First-principles data

Al₂O₃ on the Ga-terminated GaAs(001) surface, Ga dangling bond (backed by two As and one O) (charge +1; 1.1 Å into the GaAs from the interface; nearest its centre are Ga at 0.0 Å, O at 1.9 Å and As at 2.3 Å) in a stack by PBEsol on HSE06 geometries (remark: atoms' shifts narrowly missed their lab check; one small model of the interface) -> defect-induced initial-state Ga 2p core-level shift for one atom 0.0 Å from the defect center 0.99 eV, defect-induced initial-state O 1s core-level shift for one atom 1.9 Å from the defect center 0.61 eV, defect-induced initial-state As 3d core-level shift for one atom 2.3 Å from the defect center 0.46 eV, defect-induced initial-state As 3d core-level shift for one atom 2.4 Å from the defect center 0.53 eV, defect-induced initial-state Al 2p core-level shift for one atom 3.2 Å from the defect center 0.39 eV, defect-induced initial-state Ga 2p core-level shift for one atom 3.2 Å from the defect center 0.28 eV